Relaxed structures from a DFT study of Ir(C2H4)2(acac) adsorbed on Ir(111) precovered with 15.5 Zn per nm²

They can include metastable forms and reference structures, such as a clean host or a free molecule. Learned potentials proposed many of the starting structures, and made any amorphous part.

A slab (C9H15Ir151O2Zn25), relaxed in rev-vdW-DF2 with the first 100 atoms held:
202
Lattice="13.643 0 0 -6.8215 11.8152 0 0 0 32.5" pbc="T T F"
Ir 1.364 0.788 6
Ir 4.093 0.788 6
Ir 6.821 0.788 6
Ir 9.55 0.788 6
Ir 12.279 0.788 6
Ir 0 3.151 6
Ir 2.729 3.151 6
Ir 5.457 3.151 6
Ir 8.186 3.151 6
Ir 10.914 3.151 6
Ir -1.364 5.514 6
Ir 1.364 5.514 6
Ir 4.093 5.514 6
Ir 6.822 5.514 6
Ir 9.55 5.514 6
Ir -2.729 7.877 6
Ir 0 7.877 6
Ir 2.729 7.877 6
Ir 5.457 7.877 6
Ir 8.186 7.877 6
Ir -4.093 10.24 6
Ir -1.364 10.24 6
Ir 1.364 10.24 6
Ir 4.093 10.24 6
Ir 6.822 10.24 6
Ir 0 0 8.228
Ir 2.729 0 8.228
Ir 5.457 0 8.228
Ir 8.186 0 8.228
Ir 10.914 0 8.228
Ir -1.364 2.363 8.228
Ir 1.364 2.363 8.228
Ir 4.093 2.363 8.228
Ir 6.822 2.363 8.228
Ir 9.55 2.363 8.228
Ir -2.729 4.726 8.228
Ir 0 4.726 8.228
Ir 2.729 4.726 8.228
Ir 5.457 4.726 8.228
Ir 8.186 4.726 8.228
Ir -4.093 7.089 8.228
Ir -1.364 7.089 8.228
Ir 1.364 7.089 8.228
Ir 4.093 7.089 8.228
Ir 6.821 7.089 8.228
Ir -5.457 9.452 8.228
Ir -2.729 9.452 8.228
Ir 0 9.452 8.228
Ir 2.729 9.452 8.228
Ir 5.457 9.452 8.228
Ir 0 1.575 10.456
Ir 2.729 1.575 10.456
Ir 5.457 1.575 10.456
Ir 8.186 1.575 10.456
Ir 10.914 1.575 10.456
Ir -1.364 3.938 10.456
Ir 1.364 3.938 10.456
Ir 4.093 3.938 10.456
Ir 6.822 3.938 10.456
Ir 9.55 3.938 10.456
Ir -2.729 6.301 10.456
Ir 0 6.301 10.456
Ir 2.729 6.301 10.456
Ir 5.457 6.301 10.456
Ir 8.186 6.301 10.456
Ir -4.093 8.665 10.456
Ir -1.364 8.665 10.456
Ir 1.364 8.665 10.456
Ir 4.093 8.665 10.456
Ir 6.821 8.665 10.456
Ir -5.457 11.027 10.456
Ir -2.729 11.027 10.456
Ir 0 11.027 10.456
Ir 2.729 11.027 10.456
Ir 5.457 11.027 10.456
Ir 1.364 0.788 12.684
Ir 4.093 0.788 12.684
Ir 6.821 0.788 12.684
Ir 9.55 0.788 12.684
Ir 12.279 0.788 12.684
Ir 0 3.151 12.684
Ir 2.729 3.151 12.684
Ir 5.457 3.151 12.684
Ir 8.186 3.151 12.684
Ir 10.914 3.151 12.684
Ir -1.364 5.514 12.684
Ir 1.364 5.514 12.684
Ir 4.093 5.514 12.684
Ir 6.822 5.514 12.684
Ir 9.55 5.514 12.684
Ir -2.729 7.877 12.684
Ir 0 7.877 12.684
Ir 2.729 7.877 12.684
Ir 5.457 7.877 12.684
Ir 8.186 7.877 12.684
Ir -4.093 10.24 12.684
Ir -1.364 10.24 12.684
Ir 1.364 10.24 12.684
Ir 4.093 10.24 12.684
Ir 6.822 10.24 12.684
Ir 0.004 0.002 14.911
Ir 2.73 0 14.906
Ir 5.458 0.003 14.909
Ir 8.19 0 14.896
Ir 10.919 -0.001 14.898
Ir -1.351 2.357 14.91
Ir 1.366 2.37 14.916
Ir 4.095 2.369 14.917
Ir 6.82 2.359 14.906
Ir 9.554 2.362 14.895
Ir -2.721 4.72 14.9
Ir 0.016 4.717 14.914
Ir 2.731 4.723 14.93
Ir 5.454 4.723 14.91
Ir 8.183 4.721 14.904
Ir -4.09 7.086 14.876
Ir -1.361 7.087 14.892
Ir 1.376 7.083 14.907
Ir 4.093 7.085 14.91
Ir 6.82 7.085 14.903
Ir -5.454 9.452 14.89
Ir -2.726 9.45 14.891
Ir 0.002 9.451 14.889
Ir 2.733 9.451 14.896
Ir 5.462 9.45 14.892
Ir 2.724 1.554 17.101
Ir 8.188 1.575 17.117
Ir 10.908 1.574 17.116
Ir -1.377 3.94 17.117
Ir 6.825 3.941 17.125
Ir 9.548 3.937 17.119
Ir -2.736 6.305 17.104
Ir -0.015 6.316 17.1
Ir 5.464 6.311 17.134
Ir 8.195 6.305 17.102
Ir -4.094 8.652 17.095
Ir -1.366 8.666 17.107
Ir 1.356 8.68 17.107
Ir 4.095 8.68 17.108
Ir 6.823 8.668 17.107
Ir -5.459 11.019 17.128
Ir -2.733 11.019 17.123
Ir 0.001 11.027 17.11
Ir 2.725 11.031 17.119
Ir 5.453 11.026 17.114
Ir 0.004 1.566 17.168
Ir 5.45 1.572 17.154
Ir 1.353 3.953 17.213
Ir 4.107 3.956 17.17
Ir 2.733 6.318 17.162
Zn 2.722 3.035 19.198
Zn 4.046 0.688 19.319
Zn 6.832 0.76 19.301
Zn 9.548 0.787 19.313
Zn 12.26 0.756 19.304
Zn -0.105 3.109 19.305
Zn 5.551 3.107 19.319
Zn 8.205 3.142 19.319
Zn 10.89 3.143 19.314
Zn -1.406 5.539 19.267
Zn 6.895 5.536 19.273
Zn 9.561 5.511 19.309
Zn 1.318 5.657 19.279
Zn -2.725 7.865 19.307
Zn -0.018 7.916 19.309
Zn 5.487 7.931 19.296
Zn 8.192 7.86 19.31
Zn 2.722 7.98 19.282
Zn -4.096 10.133 19.273
Zn -1.353 10.22 19.291
Zn 6.81 10.21 19.307
Zn 1.359 10.261 19.316
Zn 4.093 10.259 19.32
Zn 1.39 0.625 19.398
Zn 4.157 5.656 19.353
O 4.013 3.349 20.797
O 1.23 3.184 21.03
C 3.89 4.701 21.259
Ir 2.628 1.629 21.591
C 1.361 4.411 21.634
C 2.554 5.091 21.693
H -3.044 10.891 21.652
H -0.775 4.72 21.776
H 5.283 1.072 21.898
H 5.966 4.814 21.891
H 2.516 6.054 22.211
H 0.035 1.343 22.279
C 4.961 5.027 22.284
C 0.139 4.882 22.369
C -3.278 11.664 22.386
C 4.408 0.959 22.543
H 0.208 5.95 22.619
H 4.927 6.089 22.568
C 0.961 0.944 22.704
H -5.901 11.684 22.895
H 4.81 4.416 23.194
H -3.84 11.292 23.247
H 0.015 4.309 23.303
H 4.494 1.453 23.515
C 1.77 1.803 23.528
H 1.439 2.817 23.762
H 2.397 1.361 24.309

A slab (C9H15Ir151O2Zn25), relaxed in rev-vdW-DF2 with the first 100 atoms held:
202
Lattice="13.643 0 0 -6.8215 11.8152 0 0 0 32.5" pbc="T T F"
Ir 1.364 0.788 6
Ir 4.093 0.788 6
Ir 6.821 0.788 6
Ir 9.55 0.788 6
Ir 12.279 0.788 6
Ir 0 3.151 6
Ir 2.729 3.151 6
Ir 5.457 3.151 6
Ir 8.186 3.151 6
Ir 10.914 3.151 6
Ir -1.364 5.514 6
Ir 1.364 5.514 6
Ir 4.093 5.514 6
Ir 6.822 5.514 6
Ir 9.55 5.514 6
Ir -2.729 7.877 6
Ir 0 7.877 6
Ir 2.729 7.877 6
Ir 5.457 7.877 6
Ir 8.186 7.877 6
Ir -4.093 10.24 6
Ir -1.364 10.24 6
Ir 1.364 10.24 6
Ir 4.093 10.24 6
Ir 6.822 10.24 6
Ir 0 0 8.228
Ir 2.729 0 8.228
Ir 5.457 0 8.228
Ir 8.186 0 8.228
Ir 10.914 0 8.228
Ir -1.364 2.363 8.228
Ir 1.364 2.363 8.228
Ir 4.093 2.363 8.228
Ir 6.822 2.363 8.228
Ir 9.55 2.363 8.228
Ir -2.729 4.726 8.228
Ir 0 4.726 8.228
Ir 2.729 4.726 8.228
Ir 5.457 4.726 8.228
Ir 8.186 4.726 8.228
Ir -4.093 7.089 8.228
Ir -1.364 7.089 8.228
Ir 1.364 7.089 8.228
Ir 4.093 7.089 8.228
Ir 6.821 7.089 8.228
Ir -5.457 9.452 8.228
Ir -2.729 9.452 8.228
Ir 0 9.452 8.228
Ir 2.729 9.452 8.228
Ir 5.457 9.452 8.228
Ir 0 1.575 10.456
Ir 2.729 1.575 10.456
Ir 5.457 1.575 10.456
Ir 8.186 1.575 10.456
Ir 10.914 1.575 10.456
Ir -1.364 3.938 10.456
Ir 1.364 3.938 10.456
Ir 4.093 3.938 10.456
Ir 6.822 3.938 10.456
Ir 9.55 3.938 10.456
Ir -2.729 6.301 10.456
Ir 0 6.301 10.456
Ir 2.729 6.301 10.456
Ir 5.457 6.301 10.456
Ir 8.186 6.301 10.456
Ir -4.093 8.665 10.456
Ir -1.364 8.665 10.456
Ir 1.364 8.665 10.456
Ir 4.093 8.665 10.456
Ir 6.821 8.665 10.456
Ir -5.457 11.027 10.456
Ir -2.729 11.027 10.456
Ir 0 11.027 10.456
Ir 2.729 11.027 10.456
Ir 5.457 11.027 10.456
Ir 1.364 0.788 12.684
Ir 4.093 0.788 12.684
Ir 6.821 0.788 12.684
Ir 9.55 0.788 12.684
Ir 12.279 0.788 12.684
Ir 0 3.151 12.684
Ir 2.729 3.151 12.684
Ir 5.457 3.151 12.684
Ir 8.186 3.151 12.684
Ir 10.914 3.151 12.684
Ir -1.364 5.514 12.684
Ir 1.364 5.514 12.684
Ir 4.093 5.514 12.684
Ir 6.822 5.514 12.684
Ir 9.55 5.514 12.684
Ir -2.729 7.877 12.684
Ir 0 7.877 12.684
Ir 2.729 7.877 12.684
Ir 5.457 7.877 12.684
Ir 8.186 7.877 12.684
Ir -4.093 10.24 12.684
Ir -1.364 10.24 12.684
Ir 1.364 10.24 12.684
Ir 4.093 10.24 12.684
Ir 6.822 10.24 12.684
Ir 5.462 -0.001 14.905
Ir -1.36 2.361 14.901
Ir 1.368 2.361 14.901
Ir 4.098 2.361 14.904
Ir 6.825 2.361 14.903
Ir 9.555 2.361 14.9
Ir -2.724 4.724 14.9
Ir 0.004 4.724 14.9
Ir 2.734 4.723 14.904
Ir 5.462 4.723 14.903
Ir 8.189 4.723 14.905
Ir -4.089 7.087 14.902
Ir -1.36 7.087 14.9
Ir 1.368 7.087 14.9
Ir 4.097 7.086 14.902
Ir 6.826 7.086 14.901
Ir -5.453 9.45 14.9
Ir -2.724 9.449 14.899
Ir 0.004 9.449 14.9
Ir 2.733 9.45 14.901
Ir 5.461 9.45 14.901
Ir -6.817 11.813 14.902
Ir -4.089 11.813 14.901
Ir 1.368 11.812 14.901
Ir 4.097 11.812 14.901
Ir -0.003 1.576 17.123
Ir 2.726 1.576 17.12
Ir 5.455 1.581 17.133
Ir 8.185 1.577 17.119
Ir 10.912 1.576 17.122
Ir -1.366 3.939 17.122
Ir 1.36 3.941 17.12
Ir 4.095 3.939 17.131
Ir 6.816 3.938 17.133
Ir 9.549 3.939 17.121
Ir -2.73 6.303 17.12
Ir -0.002 6.302 17.123
Ir 2.726 6.303 17.122
Ir 5.456 6.301 17.122
Ir 8.183 6.303 17.125
Ir -4.095 8.666 17.122
Ir -1.367 8.665 17.122
Ir 1.362 8.665 17.123
Ir 4.09 8.666 17.121
Ir 6.821 8.666 17.119
Ir -5.46 11.028 17.123
Ir -2.731 11.027 17.12
Ir -0.001 11.027 17.121
Ir 2.727 11.029 17.124
Ir 5.455 11.029 17.123
Zn 1.363 0.785 19.31
Zn 4.088 0.782 19.297
Zn 6.832 0.782 19.293
Zn 9.553 0.788 19.314
Zn 12.28 0.786 19.312
Zn 8.189 3.147 19.305
Zn 10.916 3.148 19.307
Zn -0.001 3.15 19.312
Zn 2.722 3.152 19.29
Zn -1.362 5.513 19.311
Zn 1.365 5.514 19.312
Zn 4.093 5.515 19.309
Zn 6.824 5.514 19.319
Zn 9.555 5.516 19.296
Zn -2.728 7.875 19.312
Zn 0 7.876 19.312
Zn 2.729 7.876 19.309
Zn 5.461 7.879 19.296
Zn 8.19 7.88 19.309
Zn -4.091 10.24 19.314
Zn -1.363 10.236 19.308
Zn 1.367 10.237 19.313
Zn 4.093 10.239 19.311
Zn 6.823 10.238 19.312
Zn 5.454 3.148 19.382
H 6.699 0.955 22.082
H 2.826 3.389 22.05
H 4.954 0.411 22.284
H 3.062 1.59 22.346
H 4.204 7.387 22.313
H 9.726 3.78 22.364
H 9.718 5.565 22.566
H 5.828 8.103 22.596
C 5.785 0.999 22.686
C 3.249 2.61 22.696
C 7.089 5.789 22.81
H 7.682 6.702 22.758
O 7.296 3.402 22.936
C 7.806 4.583 22.878
C 9.307 4.618 22.939
O 4.824 5.006 22.925
C 5.696 5.953 22.871
C 5.115 7.338 22.927
Ir 5.293 3.023 23.082
H 9.623 4.49 23.987
H 4.821 7.556 23.967
C 5.883 1.256 24.073
C 3.436 2.878 24.071
H 6.866 1.415 24.526
H 3.173 3.863 24.469
H 5.126 0.869 24.759
H 3.397 2.067 24.803

A slab (C9H15Ir151O2Zn25), relaxed in rev-vdW-DF2 with the first 100 atoms held:
202
Lattice="13.643 0 0 -6.8215 11.8152 0 0 0 32.5" pbc="T T F"
Ir 1.364 0.788 6
Ir 4.093 0.788 6
Ir 6.821 0.788 6
Ir 9.55 0.788 6
Ir 12.279 0.788 6
Ir 0 3.151 6
Ir 2.729 3.151 6
Ir 5.457 3.151 6
Ir 8.186 3.151 6
Ir 10.914 3.151 6
Ir -1.364 5.514 6
Ir 1.364 5.514 6
Ir 4.093 5.514 6
Ir 6.822 5.514 6
Ir 9.55 5.514 6
Ir -2.729 7.877 6
Ir 0 7.877 6
Ir 2.729 7.877 6
Ir 5.457 7.877 6
Ir 8.186 7.877 6
Ir -4.093 10.24 6
Ir -1.364 10.24 6
Ir 1.364 10.24 6
Ir 4.093 10.24 6
Ir 6.822 10.24 6
Ir 0 0 8.228
Ir 2.729 0 8.228
Ir 5.457 0 8.228
Ir 8.186 0 8.228
Ir 10.914 0 8.228
Ir -1.364 2.363 8.228
Ir 1.364 2.363 8.228
Ir 4.093 2.363 8.228
Ir 6.822 2.363 8.228
Ir 9.55 2.363 8.228
Ir -2.729 4.726 8.228
Ir 0 4.726 8.228
Ir 2.729 4.726 8.228
Ir 5.457 4.726 8.228
Ir 8.186 4.726 8.228
Ir -4.093 7.089 8.228
Ir -1.364 7.089 8.228
Ir 1.364 7.089 8.228
Ir 4.093 7.089 8.228
Ir 6.821 7.089 8.228
Ir -5.457 9.452 8.228
Ir -2.729 9.452 8.228
Ir 0 9.452 8.228
Ir 2.729 9.452 8.228
Ir 5.457 9.452 8.228
Ir 0 1.575 10.456
Ir 2.729 1.575 10.456
Ir 5.457 1.575 10.456
Ir 8.186 1.575 10.456
Ir 10.914 1.575 10.456
Ir -1.364 3.938 10.456
Ir 1.364 3.938 10.456
Ir 4.093 3.938 10.456
Ir 6.822 3.938 10.456
Ir 9.55 3.938 10.456
Ir -2.729 6.301 10.456
Ir 0 6.301 10.456
Ir 2.729 6.301 10.456
Ir 5.457 6.301 10.456
Ir 8.186 6.301 10.456
Ir -4.093 8.665 10.456
Ir -1.364 8.665 10.456
Ir 1.364 8.665 10.456
Ir 4.093 8.665 10.456
Ir 6.821 8.665 10.456
Ir -5.457 11.027 10.456
Ir -2.729 11.027 10.456
Ir 0 11.027 10.456
Ir 2.729 11.027 10.456
Ir 5.457 11.027 10.456
Ir 1.364 0.788 12.684
Ir 4.093 0.788 12.684
Ir 6.821 0.788 12.684
Ir 9.55 0.788 12.684
Ir 12.279 0.788 12.684
Ir 0 3.151 12.684
Ir 2.729 3.151 12.684
Ir 5.457 3.151 12.684
Ir 8.186 3.151 12.684
Ir 10.914 3.151 12.684
Ir -1.364 5.514 12.684
Ir 1.364 5.514 12.684
Ir 4.093 5.514 12.684
Ir 6.822 5.514 12.684
Ir 9.55 5.514 12.684
Ir -2.729 7.877 12.684
Ir 0 7.877 12.684
Ir 2.729 7.877 12.684
Ir 5.457 7.877 12.684
Ir 8.186 7.877 12.684
Ir -4.093 10.24 12.684
Ir -1.364 10.24 12.684
Ir 1.364 10.24 12.684
Ir 4.093 10.24 12.684
Ir 6.822 10.24 12.684
Ir 5.46 0.002 14.901
Ir 8.187 0.002 14.904
Ir -1.359 2.36 14.893
Ir 1.371 2.362 14.896
Ir 4.097 2.371 14.91
Ir 6.827 2.367 14.905
Ir 9.552 2.357 14.891
Ir -2.725 4.725 14.895
Ir 0.006 4.726 14.892
Ir 2.743 4.725 14.912
Ir 5.464 4.73 14.938
Ir 8.186 4.726 14.918
Ir -1.366 7.087 14.898
Ir 1.372 7.085 14.903
Ir 4.105 7.08 14.918
Ir 6.818 7.083 14.925
Ir 9.549 7.085 14.906
Ir -2.728 9.45 14.9
Ir 2.732 9.448 14.894
Ir 5.465 9.442 14.908
Ir 8.183 9.446 14.908
Ir 0 9.451 14.881
Ir -6.818 11.812 14.896
Ir -4.088 11.812 14.89
Ir 4.095 11.811 14.89
Ir 0 1.575 17.119
Ir 2.724 1.567 17.106
Ir 5.459 1.563 17.11
Ir 8.193 1.574 17.134
Ir 10.917 1.567 17.103
Ir -1.357 3.939 17.104
Ir 1.357 3.938 17.108
Ir 9.563 3.925 17.107
Ir -2.728 6.295 17.128
Ir -0.007 6.303 17.109
Ir 2.715 6.306 17.13
Ir 8.211 6.313 17.137
Ir -4.085 8.672 17.119
Ir -1.364 8.666 17.112
Ir 1.351 8.672 17.104
Ir 4.074 8.677 17.107
Ir -5.455 11.036 17.11
Ir -2.73 11.03 17.118
Ir -0.003 11.024 17.114
Ir 2.725 11.028 17.111
Ir 5.453 11.034 17.11
Ir 4.09 3.939 17.178
Ir 6.834 3.915 17.155
Ir 5.446 6.313 17.227
Ir 6.823 8.671 17.16
Zn 6.928 5.525 19.21
Zn 1.366 0.781 19.313
Zn 4.091 0.776 19.314
Zn 6.832 0.756 19.302
Zn 9.569 0.754 19.307
Zn 12.291 0.78 19.315
Zn 0.01 3.148 19.318
Zn 2.676 3.104 19.266
Zn 5.455 3.063 19.291
Zn 10.997 3.099 19.256
Zn 9.581 5.43 19.315
Zn -1.359 5.514 19.3
Zn 1.298 5.521 19.298
Zn -2.704 7.876 19.297
Zn -0.022 7.885 19.31
Zn 2.637 7.933 19.283
Zn 5.354 8.008 19.297
Zn 8.252 7.962 19.325
Zn -1.367 10.238 19.308
Zn -4.075 10.263 19.313
Zn 1.345 10.25 19.311
Zn 4.066 10.277 19.314
Zn 6.823 10.293 19.284
Zn 8.301 3.087 19.378
Zn 3.944 5.557 19.351
O 6.005 4.511 20.784
O 7.479 6.852 21.022
C 4.882 5.29 21.258
Ir 8.075 4.639 21.557
H 10.75 3.849 21.666
C 5.203 6.627 21.743
C 6.386 7.33 21.678
H 3.75 3.51 21.782
H -3.412 6.293 21.918
H 7.155 9.335 21.911
H 6.576 2.501 22.222
C 3.977 4.505 22.196
H 3.02 5.033 22.327
H 4.397 7.106 22.307
C 9.996 4.174 22.389
C 9.723 5.555 22.544
C 6.628 8.563 22.496
C 7.463 2.946 22.683
H 8.241 2.217 22.918
H 5.692 8.989 22.881
H 9.9 3.503 23.246
H 4.426 4.364 23.194
H 7.28 8.306 23.349
C 7.311 4.133 23.477
H 9.38 5.939 23.51
H 6.322 4.556 23.665
H 8.032 4.333 24.277

A slab (C9H15Ir151O2Zn25), relaxed in rev-vdW-DF2 with the first 100 atoms held:
202
Lattice="13.643 0 0 -6.8215 11.8152 0 0 0 32.5" pbc="T T F"
Ir 1.364 0.788 6
Ir 4.093 0.788 6
Ir 6.821 0.788 6
Ir 9.55 0.788 6
Ir 12.279 0.788 6
Ir 0 3.151 6
Ir 2.729 3.151 6
Ir 5.457 3.151 6
Ir 8.186 3.151 6
Ir 10.914 3.151 6
Ir -1.364 5.514 6
Ir 1.364 5.514 6
Ir 4.093 5.514 6
Ir 6.822 5.514 6
Ir 9.55 5.514 6
Ir -2.729 7.877 6
Ir 0 7.877 6
Ir 2.729 7.877 6
Ir 5.457 7.877 6
Ir 8.186 7.877 6
Ir -4.093 10.24 6
Ir -1.364 10.24 6
Ir 1.364 10.24 6
Ir 4.093 10.24 6
Ir 6.822 10.24 6
Ir 0 0 8.228
Ir 2.729 0 8.228
Ir 5.457 0 8.228
Ir 8.186 0 8.228
Ir 10.914 0 8.228
Ir -1.364 2.363 8.228
Ir 1.364 2.363 8.228
Ir 4.093 2.363 8.228
Ir 6.822 2.363 8.228
Ir 9.55 2.363 8.228
Ir -2.729 4.726 8.228
Ir 0 4.726 8.228
Ir 2.729 4.726 8.228
Ir 5.457 4.726 8.228
Ir 8.186 4.726 8.228
Ir -4.093 7.089 8.228
Ir -1.364 7.089 8.228
Ir 1.364 7.089 8.228
Ir 4.093 7.089 8.228
Ir 6.821 7.089 8.228
Ir -5.457 9.452 8.228
Ir -2.729 9.452 8.228
Ir 0 9.452 8.228
Ir 2.729 9.452 8.228
Ir 5.457 9.452 8.228
Ir 0 1.575 10.456
Ir 2.729 1.575 10.456
Ir 5.457 1.575 10.456
Ir 8.186 1.575 10.456
Ir 10.914 1.575 10.456
Ir -1.364 3.938 10.456
Ir 1.364 3.938 10.456
Ir 4.093 3.938 10.456
Ir 6.822 3.938 10.456
Ir 9.55 3.938 10.456
Ir -2.729 6.301 10.456
Ir 0 6.301 10.456
Ir 2.729 6.301 10.456
Ir 5.457 6.301 10.456
Ir 8.186 6.301 10.456
Ir -4.093 8.665 10.456
Ir -1.364 8.665 10.456
Ir 1.364 8.665 10.456
Ir 4.093 8.665 10.456
Ir 6.821 8.665 10.456
Ir -5.457 11.027 10.456
Ir -2.729 11.027 10.456
Ir 0 11.027 10.456
Ir 2.729 11.027 10.456
Ir 5.457 11.027 10.456
Ir 1.364 0.788 12.684
Ir 4.093 0.788 12.684
Ir 6.821 0.788 12.684
Ir 9.55 0.788 12.684
Ir 12.279 0.788 12.684
Ir 0 3.151 12.684
Ir 2.729 3.151 12.684
Ir 5.457 3.151 12.684
Ir 8.186 3.151 12.684
Ir 10.914 3.151 12.684
Ir -1.364 5.514 12.684
Ir 1.364 5.514 12.684
Ir 4.093 5.514 12.684
Ir 6.822 5.514 12.684
Ir 9.55 5.514 12.684
Ir -2.729 7.877 12.684
Ir 0 7.877 12.684
Ir 2.729 7.877 12.684
Ir 5.457 7.877 12.684
Ir 8.186 7.877 12.684
Ir -4.093 10.24 12.684
Ir -1.364 10.24 12.684
Ir 1.364 10.24 12.684
Ir 4.093 10.24 12.684
Ir 6.822 10.24 12.684
Ir -1.359 2.36 14.903
Ir 1.369 2.36 14.902
Ir 4.096 2.36 14.902
Ir 6.826 2.361 14.9
Ir 9.554 2.361 14.9
Ir -2.725 4.723 14.9
Ir 0.004 4.723 14.901
Ir 2.733 4.724 14.901
Ir 5.462 4.724 14.9
Ir 8.19 4.723 14.901
Ir -4.089 7.086 14.901
Ir -1.36 7.087 14.901
Ir 1.369 7.086 14.902
Ir 4.097 7.087 14.902
Ir 6.826 7.086 14.9
Ir -2.725 9.45 14.901
Ir 0.005 9.45 14.9
Ir 2.733 9.45 14.902
Ir 5.461 9.45 14.901
Ir -5.453 9.45 14.902
Ir -6.817 11.813 14.903
Ir -4.089 11.813 14.904
Ir -1.36 11.813 14.901
Ir 1.368 11.813 14.901
Ir 4.097 11.813 14.901
Ir 0.001 1.575 17.127
Ir 2.725 1.575 17.13
Ir 5.456 1.577 17.12
Ir 8.185 1.577 17.121
Ir 10.912 1.577 17.122
Ir -1.367 3.94 17.122
Ir 1.362 3.94 17.122
Ir 4.092 3.941 17.119
Ir 6.819 3.94 17.122
Ir 9.549 3.939 17.123
Ir -2.73 6.302 17.121
Ir -0.002 6.303 17.123
Ir 2.726 6.303 17.124
Ir 5.455 6.302 17.124
Ir 8.184 6.303 17.122
Ir -4.095 8.665 17.12
Ir -1.365 8.666 17.121
Ir 1.362 8.666 17.123
Ir 4.09 8.666 17.123
Ir 6.819 8.663 17.119
Ir -5.459 11.03 17.13
Ir -2.73 11.028 17.126
Ir -0.002 11.027 17.122
Ir 2.726 11.028 17.123
Ir 5.454 11.028 17.122
Zn 4.095 0.791 19.309
Zn 6.825 0.787 19.297
Zn 9.552 0.787 19.313
Zn 12.279 0.79 19.303
Zn -0.002 3.149 19.302
Zn 2.736 3.158 19.299
Zn 5.458 3.151 19.309
Zn 8.187 3.15 19.31
Zn 10.915 3.15 19.313
Zn -1.363 5.513 19.312
Zn 1.364 5.514 19.312
Zn 4.094 5.514 19.313
Zn 6.823 5.512 19.312
Zn 9.552 5.513 19.311
Zn -2.727 7.876 19.297
Zn 0 7.878 19.312
Zn 2.729 7.877 19.312
Zn 5.457 7.874 19.312
Zn 8.186 7.875 19.311
Zn -4.093 10.236 19.312
Zn -1.365 10.241 19.319
Zn 1.363 10.24 19.313
Zn 4.092 10.24 19.312
Zn 6.818 10.228 19.295
Zn 1.378 0.778 19.351
H 2.179 2.878 22.104
H 6.858 10.646 22.061
H 12.985 0.51 22.339
H 6.223 1.887 22.343
H 0.394 2.485 22.308
H -3.599 7.87 22.319
H 7.099 0.35 22.653
C 1.409 2.385 22.708
H -1.846 8.044 22.668
C 6.83 11.536 22.701
H -0.931 10.179 22.844
C 4.945 0.267 22.917
C -3.03 9.848 22.91
O -4.257 10.242 22.938
C -1.899 10.679 22.872
O 3.914 1.039 22.954
C 6.263 0.986 22.97
C -2.855 8.357 22.964
Ir 1.983 0.381 23.098
H 6.446 1.316 24.006
H -3.043 8.014 23.994
C 1.624 2.206 24.094
C -6.53 11.406 24.08
H 2.559 2.553 24.545
H 7.37 10.423 24.487
H -0.153 0.279 24.803
H 0.776 2.167 24.782
